Simulation summary

At the DFT (r2SCAN) level, the B(C) defect (site 2 of 2) in TaMoCN (P3m1) (doped with 25% boron) shows a DOS within ~0.4 eV of E_F of 0.417 states/eV per atom. At the optPBE-vdW level, the Mo(V) defect in A15 V3Ge (Pm-3n) (doped with 4.17% molybdenum) shows a DOS within ~0.4 eV of E_F of 1.262 states/eV per atom. According to WC, LaGa2Ge2 (P-3m1) has a DOS within ~0.4 eV of E_F of 0.349 states/eV per atom. According to hybrid DFT (HSE06), the Sc(Y) defect in LaY2Pd9 (P4/mmm) (1 of 4 replaced) has a DOS within ~0.4 eV of E_F of 0.242 states/eV per atom. At the DFT (r2SCAN) level, the W(Ti) defect (12-fold site) in Ti6MnP2 (P31m) (1 of 18 replaced) shows a DOS within ~0.4 eV of E_F of 0.903 states/eV per atom. According to DFT-PBEsol, HfRhNi2 (P4/mmm) has a DOS within ~0.4 eV of E_F of 0.861 states/eV per atom, a spin polarization near E_F of -5.32 % and a maximum spin magnetic moment on a single atom of 0.070 Bohr magnetons. According to DFT-PBEsol, Sc3As2S (C2/m) has a DOS within ~0.4 eV of E_F of 0.313 states/eV per atom, a Voigt–Reuss–Hill shear modulus of 64.97 GPa, a polycrystalline Young's modulus (Hill) of 159.3 GPa, a polycrystalline Poisson's ratio ν (Hill average) of 0.226, an aggregate compressional wave velocity V_P of 6.294 km s⁻¹ and a speed of sound (shear waves, polycrystal) of 3.743 km s⁻¹. At the EV93 level, the Al(Zn) defect (site 1 of 3) in Ca2PdZn4Si3 (P-4m2) (1 of 12 replaced) shows a DOS within ~0.4 eV of E_F of 0.298 states/eV per atom. At the DFT (r2SCAN) level, Ca2AuZn3 (Cm) shows a DOS within ~0.4 eV of E_F of 0.516 states/eV per atom. At the DFT (r2SCAN) level, the Va(Pd)^{0} defect (10-fold site) in Ti3Co2Pd2As4 (Pm) (supercell of 33 atoms) shows a DOS within ~0.4 eV of E_F of 0.645 states/eV per atom. At the DFT (r2SCAN) level, Cu2PdCo4Pt (P4/mmm) shows a DOS within ~0.4 eV of E_F of 0.821 states/eV per atom, a spin polarization near E_F of -68.30 % and a maximum spin magnetic moment on a single atom of 2.078 Bohr magnetons. At the DFT-PBEsol level, the Nb(Ta) defect in TaAu4 (I4/mmm) (1 of 5 replaced) shows a DOS within ~0.4 eV of E_F of 0.467 states/eV per atom. At the DFT-PBEsol level, the Ga(Ti) defect (11-fold site) in Ti (P6/mmm) (1 of 36 replaced) shows a DOS within ~0.4 eV of E_F of 1.163 states/eV per atom. At the DFT-PBEsol level, the Mg(Cr) defect (14-fold site) in Cr (Pm-3n) (1 of 32 replaced) shows a DOS within ~0.4 eV of E_F of 0.840 states/eV per atom. According to DFT (r2SCAN), the Zn(i)^{0} defect in MgLa2Zn3Al4 (P-4m2) (supercell of 30 atoms) has a DOS within ~0.4 eV of E_F of 0.283 states/eV per atom. According to TM, Mo4Cr (I4/m) has a DOS within ~0.4 eV of E_F of 0.709 states/eV per atom.